{"formula": "Pd3In", "sg": "Pm-3m", "case": "ε_[110] = -0.8%, uniaxial", "xc": "LDA", "DOS near EF (about ±0.2 eV) [states/eV per atom]": 0.849, "average electron speed at the Fermi level [10⁵ m/s]": 3.425}
{"formula": "NiVF6", "sg": "R-3", "xc": "PBEsol", "remark": "not the ground state", "DOS near EF (about ±0.2 eV) [states/eV per atom]": 0.959, "DOS spin polarization near EF [%]": 81.14, "GH [GPa]": 33.27, "E_Hill [GPa]": 70.99, "single-crystal elastic constant C11 [GPa]": 61.87, "single-crystal elastic constant C12 [GPa]": -16.04}
{"formula": "ScPtPd2", "sg": "P4/mmm", "xc": "HISS", "DOS near EF (about ±0.2 eV) [states/eV per atom]": 0.404, "average electron speed at the Fermi level [10⁵ m/s]": 5.870, "GH [GPa]": 72.49, "E_Hill [GPa]": 190.8, "single-crystal elastic constant C11 [GPa]": 235.0, "single-crystal elastic constant C12 [GPa]": 165.0}
{"formula": "Ti4InSnC2", "sg": "P-6m2", "case": "on the lattice of Ti4InAlC2", "xc": "SCAN", "DOS near EF (about ±0.2 eV) [states/eV per atom]": 0.350}
{"formula": "Ti5Pd", "sg": "P4/mmm", "xc": "r2SCAN-L", "DOS near EF (about ±0.2 eV) [states/eV per atom]": 1.236}
{"formula": "B4AlSb3As2", "sg": "Imm2", "case": "ε_[001] = +1.5%, uniaxial", "xc": "SCAN+rVV10", "DOS near EF (about ±0.2 eV) [states/eV per atom]": 0.064}
{"formula": "V2Pt3Zn", "sg": "P4/mmm", "case": "ε_[001] = -0.75%, uniaxial", "xc": "PBEsol", "DOS near EF (about ±0.2 eV) [states/eV per atom]": 0.606, "energy difference ΔE with respect to the unstrained lattice [meV atom⁻¹]": 0.674, "uniaxial tensile stress (negative in compression) [GPa]": -1.959}
{"formula": "PtAl4Sn", "sg": "P4/mmm", "xc": "rev-vdW-DF2", "DOS near EF (about ±0.2 eV) [states/eV per atom]": 0.286}